HISS gives a (111) film of Pt (about 9 Å thick, with Pd for the outermost Pt) a theoretical band gap Eg of 0.0 eV.
DFT-HSE06 predicts that the (110) surface of WCr3 (space group Fm-3m, cubic) (10.3 Å thick layer) has a theoretical band gap Eg of 0.0 eV.